We ran Boltzmann equation in r²SCAN on AlGd₃O₆ (space group #36) (remark: without scattering by spins) and found that its r2SCAN Boltzmann-transport lattice thermal conductivity anisotropy (highest/lowest direction) at 300 K is 1.64, its 300 K lattice thermal conductivity (LTC) in the lowest-κ direction from r2SCAN Boltzmann transport calculations is 3.63 W/(m K) and its average lattice thermal conductivity at 300 K from the Boltzmann transport equation with r2SCAN is 4.74 W/(m K).